{"formula": "cubic SrCa3Cu", "sg": "Pm-3m", "xc": "r2SCAN", "remark": "doubtful", "D(E) averaged from about 0.2 eV below to about 0.2 eV above EF [states/eV per atom]": 1.083}
{"formula": "tetragonal GdIr2Ga2", "sg": "I4/mmm", "case": "+2% strain along the [001] axis, no transverse cell relaxation", "xc": "PBEsol+U", "D(E) averaged from about 0.2 eV below to about 0.2 eV above EF [states/eV per atom]": 0.507, "spin polarisation of the electronic states near the Fermi level [%]": -4.18, "largest local magnetic moment (spin contribution) [Bohr magnetons]": 6.928}